Calculated properties

## monoclinic WMoP2As2 [Cm]
r²SCAN results
DOS within ~0.4 eV of EF: 0.203 states/eV per atom